Computed values

Crystal, Space group, Functional, Result
stannite Cu₂ZnSiTe₄, "I-42m, tetragonal", "the study of doping limits (r2SCAN+rVV10, against HSE06's band edges)", EC − EF at the n-type doping limit 0.70 eV; p-type doping limit relative to the valence band maximum -0.13 eV
hexagonal InAlSe₃, "P6₁, hexagonal", "the study of doping limits (r2SCAN+rVV10, against HSE06's band edges)", EC − EF at the n-type doping limit 0.16 eV; p-type doping limit relative to the valence band maximum 0.49 eV; larger of the n-type and p-type doping limits 0.49 eV
orthorhombic BaIn₂Sb₄, "Pnma, orthorhombic", "the study of doping limits (r2SCAN+rVV10, against HSE06's band edges)", EC − EF at the n-type doping limit -0.089 eV; p-type doping limit relative to the valence band maximum -0.36 eV
TlIn5S7, P21/m, "the study of doping limits (r2SCAN, against HSE06's band edges)", EC − EF at the n-type doping limit 0.06 eV
rhombohedral gallium(II) sulfide, "R3m, rhombohedral", "the study of doping limits (r2SCAN+rVV10, against HSE06's band edges)", EC − EF at the n-type doping limit -0.13 eV; p-type doping limit relative to the valence band maximum -0.63 eV
chalcopyrite BeSnAs₂, "I-42d, tetragonal", "the study of doping limits (r2SCAN, against HSE06's band edges)", "EC − EF at the n-type doping limit 0.08 eV; p-type doping limit relative to the valence band maximum -0.36 eV; lower of the two doping limits, each measured into the gap from its band edge -0.36 eV"
Mg2NF, I41/amd, "the study of doping limits (r2SCAN+rVV10, against HSE06's band edges)", EC − EF at the n-type doping limit 0.18 eV; p-type doping limit relative to the valence band maximum 1.31 eV; larger of the n-type and p-type doping limits 1.31 eV
Cu2CdGeTe3S, Cm, "the study of doping limits (r2SCAN+rVV10, against HSE06's band edges)", "EC − EF at the n-type doping limit 0.32 eV; p-type doping limit relative to the valence band maximum -0.14 eV; lower of the two doping limits, each measured into the gap from its band edge -0.14 eV"
monoclinic BiScSe₃, "P2₁/m, monoclinic", "the study of doping limits (r2SCAN+rVV10, against HSE06's band edges)", EC − EF at the n-type doping limit 0.29 eV; p-type doping limit relative to the valence band maximum 0.05 eV; larger of the n-type and p-type doping limits 0.29 eV
tetragonal CuHg₂BS₄, "I-4, tetragonal", "the study of doping limits (r2SCAN, against HSE06's band edges)", "EC − EF at the n-type doping limit 0.46 eV; p-type doping limit relative to the valence band maximum 0.12 eV; lower of the two doping limits, each measured into the gap from its band edge 0.12 eV"
monoclinic MgZn₂Te₃, "Cc, monoclinic", "the study of doping limits (r2SCAN, against HSE06's band edges)", EC − EF at the n-type doping limit 0.38 eV; p-type doping limit relative to the valence band maximum -0.22 eV
Ag2CdGeTeSe3, Cm, "the study of doping limits (r2SCAN+rVV10, against HSE06's band edges)", "EC − EF at the n-type doping limit 0.13 eV; p-type doping limit relative to the valence band maximum 0.05 eV; lower of the two doping limits, each measured into the gap from its band edge 0.05 eV"
Y2Ti3O8Cl2, Pbcn, "the study of doping limits (r2SCAN, against HSE06's band edges)", EC − EF at the n-type doping limit -0.09 eV
tetragonal ordered GaSb₀.₇₅As₀.₂₅, "I-42m, tetragonal", "the study of doping limits (r2SCAN+rVV10, against HSE06's band edges)", EC − EF at the n-type doping limit -0.24 eV; p-type doping limit relative to the valence band maximum -0.85 eV
orthorhombic CaSn₂O₃, "Pnma, orthorhombic", "the study of doping limits (r2SCAN+rVV10, against HSE06's band edges)", EC − EF at the n-type doping limit -0.01 eV; p-type doping limit relative to the valence band maximum 0.51 eV
monoclinic Mg₂ZnTe₃, "Cc, monoclinic", "the study of doping limits (r2SCAN, against HSE06's band edges)", EC − EF at the n-type doping limit 0.36 eV
SbSe2, C2/m, "the study of doping limits (r2SCAN+rVV10, against HSE06's band edges)", EC − EF at the n-type doping limit 0.51 eV; p-type doping limit relative to the valence band maximum -0.39 eV
orthorhombic Ga₂AlN₃, "Imm2, orthorhombic", "the study of doping limits (r2SCAN, against HSE06's band edges)", EC − EF at the n-type doping limit -0.989 eV; p-type doping limit relative to the valence band maximum 0.20 eV
orthorhombic ScSbS₃, "Pnma, orthorhombic", "the study of doping limits (r2SCAN+rVV10, against HSE06's band edges)", "EC − EF at the n-type doping limit 0.37 eV; p-type doping limit relative to the valence band maximum 0.55 eV; lower of the two doping limits, each measured into the gap from its band edge 0.37 eV"
orthorhombic Cs₂Zn₃S₄, "Ibam, orthorhombic", "the study of doping limits (r2SCAN, against HSE06's band edges)", EC − EF at the n-type doping limit 0.87 eV; p-type doping limit relative to the valence band maximum 0.62 eV
Sr2Cu2ZnO2S2, I4/mmm, "the study of doping limits (r2SCAN, against HSE06's band edges)", "EC − EF at the n-type doping limit 1.51 eV; p-type doping limit relative to the valence band maximum 0.32 eV; lower of the two doping limits, each measured into the gap from its band edge 0.32 eV"
olivine-type Mg2SiS4, Pnma, "the study of doping limits (r2SCAN, against HSE06's band edges)", EC − EF at the n-type doping limit 0.95 eV; p-type doping limit relative to the valence band maximum 0.16 eV
pyrite-type platinum diphosphide, "Pa-3, cubic", "the study of doping limits (r2SCAN, against HSE06's band edges)", EC − EF at the n-type doping limit -0.64 eV; p-type doping limit relative to the valence band maximum -1.22 eV
tetragonal Cu₂BeSnSe₄, "I-4, tetragonal", "the study of doping limits (r2SCAN+rVV10, against HSE06's band edges)", EC − EF at the n-type doping limit 0.45 eV; p-type doping limit relative to the valence band maximum 0.00 eV
aluminum nitride, -, "the study of doping limits (r2SCAN, against HSE06's band edges)", EC − EF at the n-type doping limit -0.21 eV; p-type doping limit relative to the valence band maximum 0.23 eV
stannite copper cadmium tin sulfide, "I-42m, tetragonal", "the study of doping limits (r2SCAN, against HSE06's band edges)", EC − EF at the n-type doping limit 0.22 eV; p-type doping limit relative to the valence band maximum 0.20 eV
half-Heusler TiPtSn, "F-43m, cubic", "the study of doping limits (r2SCAN+rVV10, against HSE06's band edges)", "EC − EF at the n-type doping limit -0.15 eV; p-type doping limit relative to the valence band maximum -0.31 eV; lower of the two doping limits, each measured into the gap from its band edge -0.31 eV"
Ba3Sb4, Fdd2, "the study of doping limits (r2SCAN+rVV10, against HSE06's band edges)", EC − EF at the n-type doping limit -0.63 eV; p-type doping limit relative to the valence band maximum -0.27 eV
tetragonal AgMg₂InTe₄, "I-42m, tetragonal", "the study of doping limits (r2SCAN+rVV10, against HSE06's band edges)", EC − EF at the n-type doping limit 0.52 eV; p-type doping limit relative to the valence band maximum 0.66 eV; larger of the n-type and p-type doping limits 0.66 eV
PbSbO2I, Cmcm, "the study of doping limits (r2SCAN, against HSE06's band edges)", EC − EF at the n-type doping limit 0.81 eV; p-type doping limit relative to the valence band maximum 0.72 eV
trigonal SrZn₂As₂, "P-3m1, trigonal", "the study of doping limits (r2SCAN, against HSE06's band edges)", "EC − EF at the n-type doping limit 0.01 eV; p-type doping limit relative to the valence band maximum -0.95 eV; lower of the two doping limits, each measured into the gap from its band edge -0.95 eV"
rhombohedral ordered Ga₀.₅Al₀.₅As₀.₅P₀.₅, "R3m, rhombohedral", "the study of doping limits (r2SCAN, against HSE06's band edges)", "EC − EF at the n-type doping limit -0.22 eV; p-type doping limit relative to the valence band maximum -0.40 eV; lower of the two doping limits, each measured into the gap from its band edge -0.40 eV"